According to rSCAN, CoCdSb2S2 (Pm) has a N(E) within ~0.4 eV of E_F of 0.248 states/eV per atom.